First-principles data

We ran DFT-HSE06 on a pair made of nitrogen at the oxygen position and an interstitial hydrogen atom in corundum (aluminum(III) oxide) (charge -1, spin 1/2, about C1 symmetry, nucleus: Al with 6 O at 1.88 to 1.97 Å and 1 H at 1.93 Å, 1.93 Å from the atom with the most spin) (remark: this charge is never the stable one; the isotropic part lacks core polarization) and found that its smallest-magnitude principal value of the ²⁷Al hyperfine tensor is -19.5 MHz, its principal ²⁷Al hyperfine coupling of second-largest magnitude is -29.5 MHz and its largest-magnitude principal component of A(²⁷Al) is -29.5 MHz.
We ran DFT-HSE06 on carbon at the aluminum position in wurtzite aluminium nitride (charge 0, spin 1/2, about Cs symmetry, nucleus: Al with 4 N at 1.87 to 2.03 Å, 3.15 Å from the atom with the most spin) (remark: the isotropic part lacks core polarization) and found that its smallest-magnitude principal value of the ²⁷Al hyperfine tensor is 79.5 MHz, its principal ²⁷Al hyperfine coupling of second-largest magnitude is 79.7 MHz and its largest-magnitude principal component of A(²⁷Al) is 93.7 MHz.